Calculated properties

* GaBi5 (P-62m): MACE-MPA-0 (machine-learned potential) (remark: without LO-TO splitting) highest-frequency Γ mode without LO–TO splitting 75 1/cm
* Cd2ZnSSe2 (Cm), (100) in-plane biaxial strain of +1%: r2SCAN meta-GGA longest S–neighbour distance in the first coordination sphere 2.578 angstrom, ε_⊥ (normal to the (100) plane) -1.162 %